Relaxed structures from a DFT study of the As vacancy at the As core of the perfect 60° dislocation in GaAs (F-43m)

They can include metastable forms and reference structures, such as a clean host or a free molecule. Learned potentials proposed many of the starting structures, and made any amorphous part.

The defect in the perfect supercell (As287Ga288, charge -1), relaxed in r2SCAN:
575
Lattice="20.8284 -19.6372 0 20.8284 19.6372 0 0 0 16.0337" pbc="T T T"
As 20.828 -17.18 0.004
Ga 23.139 -16.362 0.003
As 16.203 -13.903 0.001
As 23.144 -13.906 0
Ga 18.515 -13.087 0.002
Ga 25.457 -13.084 -0.001
As 11.57 -10.636 0.002
As 18.515 -10.632 0
Ga 13.884 -9.818 0.001
Ga 20.828 -9.815 -0.002
As 13.884 -7.362 0.001
Ga 9.254 -6.545 0.004
Ga 16.199 -6.544 -0.001
Ga 30.088 -6.447 0.011
As 9.253 -4.09 0.004
As 16.199 -4.088 -0.002
Ga 4.621 -3.273 0.008
Ga 11.568 -3.272 0.001
As 4.625 -0.818 0.006
As 11.57 -0.816 0
As 39.342 -0.817 0.013
Ga 6.939 0.001 0.003
Ga 41.649 0.001 0.011
As 6.941 2.457 0.001
As 13.885 2.457 -0.002
As 34.723 2.475 -0.001
Ga 9.255 3.276 -0.001
Ga 16.201 3.275 -0.002
Ga 37.032 3.28 0.003
As 16.201 5.73 0.003
As 23.145 5.727 0
As 30.088 5.722 -0.001
Ga 18.517 6.549 0.004
Ga 32.401 6.545 0
As 11.57 9.009 -0.001
As 18.515 9.002 0.013
As 25.457 8.999 0.005
Ga 13.891 9.811 0.01
Ga 20.83 9.822 0.01
Ga 27.772 9.816 0.003
As 20.827 12.275 0.02
As 27.769 12.272 0.006
Ga 16.24 13.124 0.024
Ga 23.141 13.094 0.012
As 23.135 15.548 0.015
Ga 18.532 16.366 0.041
As 37.07 -4.081 0.088
As 13.913 12.29 0.067
As 33.51 -4.022 1.775
Ga 29.065 -3.313 1.866
Ga 31.307 -0.124 1.9
Ga 19.666 -16.366 2.008
As 19.671 -13.909 2.005
As 26.614 -13.905 2.003
Ga 15.041 -13.095 2.005
Ga 21.984 -13.089 2.004
As 15.041 -10.638 2.005
As 21.988 -10.633 2.001
As 28.933 -10.629 1.999
Ga 10.413 -9.819 2.006
Ga 17.355 -9.818 2.004
Ga 24.303 -9.812 1.999
Ga 31.243 -9.791 2.003
As 10.412 -7.363 2.008
As 17.356 -7.362 2.003
As 24.309 -7.358 1.994
As 31.256 -7.346 1.986
Ga 12.726 -6.545 2.006
Ga 19.671 -6.544 2.001
Ga 26.626 -6.535 1.985
Ga 33.545 -6.43 2.042
As 5.78 -4.09 2.014
As 12.725 -4.089 2.005
As 19.672 -4.088 2.001
As 26.692 -4.087 1.957
Ga 8.094 -3.272 2.009
Ga 15.04 -3.271 2.002
Ga 21.99 -3.273 1.997
As 28.963 -0.854 1.952
As 1.155 -0.817 2.015
As 8.097 -0.816 2.007
As 15.042 -0.816 2.002
As 21.993 -0.817 1.995
As 35.866 -0.842 1.987
Ga 3.466 0.001 2.011
Ga 10.411 0.002 2.004
Ga 17.358 0.003 2
Ga 24.314 -0.004 1.986
Ga 38.165 -0.012 2.011
As 31.272 2.374 1.955
As 38.184 2.45 2.007
As 3.47 2.457 2.007
As 10.413 2.458 2.003
As 17.357 2.459 2.003
As 24.306 2.452 1.996
Ga 5.783 3.277 2.005
Ga 12.727 3.277 2.002
Ga 19.674 3.275 2.001
Ga 26.625 3.263 1.988
Ga 33.559 3.264 1.999
As 12.727 5.733 2.003
As 19.672 5.73 2.008
As 26.618 5.721 2
As 33.555 5.722 2.004
Ga 21.988 6.547 2.005
Ga 28.933 6.539 2.001
Ga 8.099 6.555 2.002
Ga 15.041 6.551 2.006
As 15.046 9.007 2.02
As 21.984 9.002 2.014
As 28.928 8.997 2.007
Ga 17.363 9.826 2.021
Ga 24.299 9.819 2.01
As 17.357 12.274 2.036
As 24.297 12.274 2.017
Ga 19.671 13.097 2.027
Ga 26.611 13.092 2.011
As 19.683 15.55 2.047
Ga 21.989 16.364 2.031
Ga 35.825 -3.324 2.063
Ga 32.471 -3.323 3.906
As 20.826 -17.183 4.013
Ga 23.138 -16.364 4.011
As 16.2 -13.912 4.01
As 23.142 -13.908 4.008
Ga 18.512 -13.092 4.009
Ga 25.455 -13.087 4.007
As 11.57 -10.641 4.009
As 18.515 -10.636 4.007
As 25.458 -10.634 4.004
Ga 13.883 -9.821 4.009
Ga 20.829 -9.816 4.005
Ga 27.772 -9.809 4.002
As 13.883 -7.364 4.009
As 20.832 -7.361 4.003
As 27.779 -7.359 3.994
Ga 9.254 -6.545 4.012
Ga 16.198 -6.545 4.007
Ga 23.149 -6.542 3.997
Ga 30.097 -6.534 3.988
As 9.251 -4.09 4.014
As 16.197 -4.09 4.006
As 23.173 -4.088 3.986
As 30.124 -4.088 3.955
Ga 4.625 -3.273 4.023
Ga 11.566 -3.271 4.01
Ga 18.512 -3.271 4.002
Ga 25.507 -3.281 3.963
As 32.423 -0.858 3.966
As 4.625 -0.817 4.016
As 11.569 -0.816 4.009
As 18.516 -0.816 4.003
As 25.481 -0.825 3.982
As 39.336 -0.817 4.019
Ga 6.938 0.002 4.012
Ga 13.884 0.003 4.006
Ga 20.834 0.001 3.998
Ga 27.808 -0.025 3.963
Ga 34.726 -0.017 3.988
Ga 41.648 -0.002 4.018
As 27.788 2.434 3.983
As 34.717 2.444 4.005
As 6.941 2.457 4.009
As 13.885 2.459 4.006
As 20.831 2.457 4.005
Ga 30.114 3.222 3.965
Ga 9.255 3.278 4.008
Ga 16.199 3.279 4.007
Ga 23.149 3.272 3.999
Ga 37.026 3.268 4.009
As 9.256 5.732 4.006
As 16.198 5.736 4.013
As 23.144 5.727 4.008
As 30.096 5.693 3.99
Ga 25.46 6.542 4.003
Ga 32.401 6.539 4.006
Ga 11.569 6.556 4.006
Ga 18.515 6.55 4.014
As 11.57 9.009 4.004
As 18.512 9.003 4.026
As 25.456 8.999 4.013
Ga 13.879 9.843 4.017
Ga 20.827 9.822 4.021
Ga 27.771 9.818 4.01
As 13.88 12.291 4.014
As 20.825 12.276 4.032
As 27.768 12.273 4.015
Ga 16.194 13.107 4.04
Ga 23.139 13.093 4.024
As 23.142 15.547 4.036
Ga 18.504 16.365 4.044
As 37.023 -4.083 4.068
Ga 19.664 -16.368 6.017
As 19.669 -13.911 6.014
As 26.612 -13.908 6.011
Ga 15.041 -13.096 6.013
Ga 21.982 -13.091 6.012
As 15.042 -10.639 6.013
As 21.985 -10.636 6.01
As 28.927 -10.633 6.007
Ga 10.414 -9.821 6.012
Ga 17.355 -9.819 6.011
Ga 24.299 -9.815 6.007
Ga 31.24 -9.806 6.007
As 10.412 -7.365 6.015
As 17.357 -7.363 6.01
As 24.302 -7.362 6.003
As 31.245 -7.357 6.001
Ga 12.726 -6.546 6.013
Ga 19.672 -6.544 6.006
Ga 26.619 -6.543 5.996
Ga 33.561 -6.526 6.025
As 5.778 -4.09 6.029
As 12.726 -4.09 6.013
As 19.677 -4.089 6
As 26.634 -4.09 5.988
As 33.542 -4.08 6.032
Ga 8.093 -3.272 6.021
Ga 15.041 -3.271 6.01
Ga 21.997 -3.274 5.988
Ga 28.961 -3.281 5.962
As 1.149 -0.819 6.024
As 8.097 -0.817 6.016
As 15.043 -0.816 6.01
As 21.996 -0.819 5.997
As 28.942 -0.827 5.984
As 35.865 -0.823 6.018
Ga 3.463 -0.001 6.019
Ga 10.411 0.003 6.013
Ga 17.359 0.003 6.007
Ga 24.317 -0.007 5.987
Ga 31.265 -0.031 5.97
Ga 38.175 -0.008 6.024
As 24.309 2.449 5.998
As 31.253 2.432 5.992
As 3.467 2.454 6.016
As 10.412 2.458 6.012
As 17.358 2.459 6.01
As 38.181 2.451 6.017
Ga 5.781 3.274 6.013
Ga 12.727 3.278 6.011
Ga 19.674 3.276 6.01
Ga 26.629 3.26 5.99
Ga 33.563 3.26 6.008
As 12.727 5.733 6.01
As 19.671 5.731 6.018
As 26.62 5.718 6.002
As 33.557 5.719 6.011
Ga 21.987 6.547 6.014
Ga 28.938 6.528 5.994
Ga 8.097 6.551 6.01
Ga 15.038 6.56 6.017
As 15.035 9.016 6.023
As 21.983 9.002 6.024
As 28.931 8.989 6.007
Ga 17.352 9.83 6.031
Ga 24.299 9.818 6.019
As 17.348 12.281 6.044
As 24.295 12.274 6.027
Ga 19.662 13.098 6.037
Ga 26.61 13.092 6.021
Ga 21.97 16.363 6.039
Ga 35.857 -3.281 6.071
As 19.654 15.551 6.056
As 20.822 -17.185 8.022
Ga 23.135 -16.367 8.02
As 16.197 -13.913 8.019
As 23.139 -13.911 8.017
Ga 18.51 -13.094 8.018
Ga 25.452 -13.091 8.015
As 11.571 -10.639 8.016
As 18.512 -10.638 8.016
As 25.454 -10.636 8.012
Ga 13.885 -9.819 8.017
Ga 20.825 -9.819 8.014
Ga 27.768 -9.814 8.009
As 13.885 -7.363 8.017
As 20.827 -7.364 8.011
As 27.767 -7.362 8.006
Ga 9.255 -6.546 8.019
Ga 16.2 -6.544 8.014
Ga 23.142 -6.545 8.006
Ga 30.081 -6.539 7.999
As 9.255 -4.09 8.021
As 16.202 -4.089 8.012
As 23.137 -4.091 7.997
As 30.084 -4.089 7.993
Ga 4.611 -3.274 8.033
Ga 11.569 -3.271 8.018
Ga 18.519 -3.272 8.007
Ga 25.453 -3.276 7.984
As 4.622 -0.819 8.024
As 11.57 -0.816 8.017
As 18.519 -0.816 8.009
As 25.463 -0.821 7.996
As 32.401 -0.828 7.999
As 39.329 -0.82 8.034
Ga 6.937 0 8.02
Ga 13.886 0.003 8.014
Ga 20.838 -0.002 8.005
Ga 27.782 -0.006 7.991
Ga 34.715 -0.013 8.028
Ga 41.642 -0.004 8.028
As 27.777 2.45 7.998
As 34.712 2.447 8.02
As 6.939 2.455 8.018
As 13.886 2.458 8.014
As 20.834 2.454 8.01
Ga 9.253 3.275 8.016
Ga 16.2 3.278 8.015
Ga 23.152 3.268 8.005
Ga 30.093 3.266 7.992
Ga 37.023 3.267 8.022
As 9.255 5.729 8.014
As 16.199 5.734 8.018
As 23.147 5.724 8.014
As 30.088 5.723 8.004
Ga 25.464 6.539 8.01
Ga 32.402 6.541 8.014
Ga 11.568 6.551 8.014
Ga 18.514 6.554 8.024
As 11.567 9.004 8.013
As 18.508 9.01 8.035
As 25.459 8.995 8.018
Ga 13.874 9.843 8.028
Ga 20.825 9.825 8.03
Ga 27.774 9.812 8.012
As 13.87 12.297 8.046
As 20.819 12.279 8.041
As 27.771 12.269 8.02
Ga 16.187 13.11 8.049
Ga 23.134 13.093 8.032
As 23.119 15.548 8.048
As 36.987 -4.079 8.103
Ga 32.407 -3.286 8.096
Ga 18.481 16.361 8.065
Ga 19.661 -16.37 10.027
As 19.667 -13.913 10.023
As 26.61 -13.911 10.019
Ga 15.041 -13.094 10.023
Ga 21.98 -13.094 10.021
As 15.041 -10.637 10.021
As 21.981 -10.638 10.019
As 28.922 -10.637 10.016
Ga 10.415 -9.819 10.02
Ga 17.355 -9.818 10.02
Ga 24.295 -9.818 10.016
Ga 31.235 -9.814 10.011
As 10.414 -7.363 10.023
As 17.356 -7.363 10.019
As 24.294 -7.365 10.013
As 31.23 -7.364 10.007
Ga 12.728 -6.544 10.021
Ga 19.671 -6.545 10.016
Ga 26.608 -6.542 10.009
Ga 33.518 -6.48 10.031
As 5.782 -4.093 10.029
As 12.729 -4.089 10.021
As 19.672 -4.089 10.013
As 26.588 -4.09 9.992
Ga 8.095 -3.273 10.025
Ga 15.045 -3.271 10.017
Ga 21.988 -3.273 10.008
Ga 28.898 -3.273 9.976
As 1.147 -0.821 10.032
As 8.097 -0.818 10.024
As 15.045 -0.816 10.018
As 21.991 -0.818 10.01
As 28.927 -0.818 9.996
As 35.854 -0.829 10.044
Ga 3.461 -0.004 10.028
Ga 10.412 0.001 10.021
Ga 17.361 0.001 10.015
Ga 24.31 -0.005 10.006
Ga 31.245 0 9.995
Ga 38.163 -0.01 10.038
As 38.177 2.449 10.029
As 3.465 2.452 10.024
As 10.412 2.456 10.02
As 17.36 2.457 10.017
As 24.306 2.452 10.011
As 31.239 2.458 10.002
Ga 5.779 3.272 10.021
Ga 12.728 3.274 10.019
Ga 19.677 3.272 10.016
Ga 26.624 3.265 10.008
Ga 33.556 3.267 10.023
As 12.727 5.729 10.018
As 19.674 5.728 10.022
As 26.618 5.723 10.015
As 33.556 5.725 10.02
Ga 8.095 6.547 10.017
Ga 15.041 6.548 10.024
Ga 21.991 6.544 10.02
Ga 28.931 6.545 10.01
As 15.043 9.005 10.021
As 21.987 8.999 10.028
As 28.929 9 10.018
Ga 17.354 9.839 10.043
Ga 24.302 9.816 10.024
As 24.298 12.271 10.031
Ga 19.656 13.104 10.045
Ga 26.612 13.088 10.026
Ga 35.81 -3.293 10.135
As 17.339 12.294 10.06
As 19.611 15.555 10.089
Ga 21.941 16.361 10.055
As 33.472 -4.043 10.221
As 20.821 -17.189 12.031
Ga 23.133 -16.369 12.028
As 16.198 -13.911 12.028
As 23.138 -13.913 12.025
Ga 18.51 -13.092 12.027
Ga 25.451 -13.093 12.023
As 11.571 -10.633 12.025
As 18.512 -10.636 12.025
As 25.45 -10.639 12.021
Ga 13.885 -9.816 12.025
Ga 20.826 -9.817 12.023
Ga 27.761 -9.815 12.016
As 13.885 -7.361 12.025
As 20.827 -7.362 12.021
As 27.758 -7.366 12.018
Ga 9.256 -6.546 12.028
Ga 16.199 -6.543 12.023
Ga 23.142 -6.543 12.019
Ga 30.059 -6.513 11.98
As 9.255 -4.09 12.029
As 16.201 -4.088 12.023
As 23.141 -4.089 12.015
As 30.003 -4.08 11.983
Ga 4.621 -3.275 12.032
Ga 11.57 -3.272 12.025
Ga 18.516 -3.271 12.02
Ga 25.458 -3.273 12.012
As 4.624 -0.819 12.031
As 11.571 -0.817 12.025
As 18.517 -0.816 12.02
As 25.464 -0.818 12.011
As 32.38 -0.815 11.993
As 39.327 -0.825 12.041
Ga 6.938 0 12.028
Ga 13.886 0.001 12.023
Ga 20.835 -0.001 12.017
Ga 27.788 -0.013 12.018
Ga 41.641 -0.011 12.035
As 27.776 2.448 12.012
As 34.71 2.449 12.03
As 6.939 2.455 12.026
As 13.886 2.456 12.023
As 20.833 2.455 12.021
Ga 9.254 3.273 12.024
Ga 16.202 3.274 12.023
Ga 23.151 3.269 12.018
Ga 30.087 3.28 12.006
Ga 37.021 3.268 12.034
As 9.254 5.728 12.022
As 16.202 5.729 12.026
As 23.146 5.725 12.024
As 30.085 5.734 12.015
Ga 11.569 6.542 12.022
Ga 18.518 6.548 12.028
Ga 25.463 6.542 12.021
Ga 32.401 6.548 12.023
As 11.566 8.998 12.017
As 18.516 9.002 12.036
As 25.458 8.998 12.028
Ga 13.884 9.798 12.029
Ga 20.831 9.822 12.034
Ga 27.773 9.816 12.026
As 13.902 12.278 11.998
As 20.825 12.275 12.041
As 27.77 12.271 12.03
Ga 23.139 13.091 12.036
As 23.135 15.545 12.04
Ga 34.696 -0.012 12.05
Ga 16.207 13.156 12.074
Ga 18.397 16.356 12.105
As 36.863 -4.048 12.226
Ga 32.292 -3.283 12.396
Ga 19.665 -16.365 14.034
As 19.67 -13.908 14.031
As 26.612 -13.907 14.028
Ga 15.043 -13.088 14.031
Ga 21.983 -13.09 14.03
As 15.043 -10.632 14.03
As 21.984 -10.635 14.028
As 28.919 -10.634 14.023
Ga 10.414 -9.819 14.031
Ga 17.356 -9.816 14.029
Ga 24.297 -9.815 14.027
As 10.413 -7.363 14.033
As 17.356 -7.361 14.028
As 24.298 -7.363 14.023
As 31.186 -7.352 14.019
Ga 12.727 -6.545 14.03
Ga 19.671 -6.543 14.026
Ga 26.611 -6.535 14.026
As 5.781 -4.091 14.037
As 12.727 -4.089 14.03
As 19.672 -4.088 14.025
As 26.603 -4.086 14.021
Ga 8.095 -3.273 14.033
Ga 15.042 -3.271 14.028
Ga 21.989 -3.272 14.023
As 1.152 -0.818 14.039
As 8.097 -0.817 14.032
As 15.043 -0.816 14.027
As 21.99 -0.817 14.022
As 28.956 -0.84 14.003
As 35.876 -0.837 14.04
Ga 3.464 -0.001 14.035
Ga 10.412 0.001 14.029
Ga 17.36 0.001 14.025
Ga 24.31 -0.005 14.019
Ga 31.269 0.036 13.994
Ga 38.172 -0.008 14.04
As 3.468 2.455 14.032
As 10.413 2.456 14.028
As 17.359 2.457 14.027
As 24.306 2.452 14.022
As 31.24 2.482 14.011
As 38.185 2.453 14.036
Ga 5.782 3.274 14.03
Ga 12.728 3.274 14.028
Ga 19.676 3.273 14.026
Ga 26.625 3.267 14.019
Ga 33.558 3.28 14.028
As 12.728 5.729 14.028
As 19.673 5.728 14.032
As 26.617 5.724 14.026
As 33.558 5.736 14.028
Ga 8.099 6.547 14.027
Ga 15.043 6.544 14.031
Ga 21.99 6.546 14.03
Ga 28.933 6.541 14.027
As 15.048 9.001 14.037
As 21.986 9.001 14.038
As 28.929 8.998 14.031
Ga 10.408 9.806 14.022
Ga 17.364 9.824 14.041
Ga 24.301 9.818 14.034
As 24.298 12.273 14.04
Ga 19.674 13.097 14.049
Ga 26.612 13.09 14.036
Ga 21.973 16.364 14.042
Ga 33.554 -6.943 14.05
Ga 28.935 -3.32 14.051
As 17.362 12.274 14.051
As 19.66 15.549 14.056
Ga 35.547 -3.309 14.346
Ga 32.972 -3.281 14.921
As 30.36 -4.036 15.904
As 32.479 -0.934 15.88
As 25.462 -10.629 16.029
Ga 27.777 -9.799 16.032
As 20.829 -7.361 16.03
As 27.791 -7.349 16.019
Ga 23.144 -6.542 16.028
As 23.145 -4.089 16.029
Ga 18.515 -3.271 16.03
Ga 25.464 -3.279 16.027
As 18.516 -0.815 16.03
As 25.472 -0.821 16.018
Ga 13.885 0.002 16.032
Ga 20.834 0 16.027
Ga 27.799 -0.016 15.995
Ga 34.719 0.027 16.006
As 27.78 2.445 16.019
As 20.832 2.456 16.03
Ga 23.149 3.271 16.026
Ga 30.096 3.264 16.026
As 9.257 5.732 16.032
Ga 25.461 6.542 16.032
Ga 11.571 6.551 16.031
